When the (111) facet of L12 Ni3Pd (6.3 Å slab) is calculated with r2SCAN, the vacuum work function is 4.7 eV. We ran PBEsol on the (010) facet of TiTaCoAl3 (Amm2) (7.3 Å slab) and found that its vacuum work function is 4.3 eV. When the (001) surface of TiAu2 (I4/mmm) (12.7 Å film) is calculated with AM05, the vacuum work function is 5.0 eV. When a 2D sheet of AlVSe2S2 (Pm) (1 monolayer) is calculated with LDA (remark: doubtful), the vacuum work function is 5.8 eV.